DFT results

- clean Ru(0001), reaction Ru(dmbd)(CO)3 → Ru(dmbd)(CO)2* + CO* (Ru(dmbd)(CO)3 = tricarbonyl(2,3-dimethylbutadiene)ruthenium) at a full inhibitor layer of acetylacetone (enol) (bound by Hacac → C5H7O2* + ½ H2; 2.5 per nm²), less one molecule per cell,, 1.57 nm² cell: r²SCAN+rVV10 (remark: not checked against measurements) ΔE, separated reactants → adsorbed products -3.39 eV
- reaction Mo(CH2CHCH2)Cp(CO)2* + O* → Mo(cyclo[CCHCHCHCH])(CH2CHCH2)(CO)2* + OH* on Mo(111): RPBE//rev-vdW-DF2 (remark: this method puts whole depositions too far uphill) reaction energy at infinite separation of the adsorbed species -0.82 eV